With HSE06, we obtain for orthorhombic RbTlP2Se6 in Imm2, No. 44 a computed energy band gap of 1.57 eV.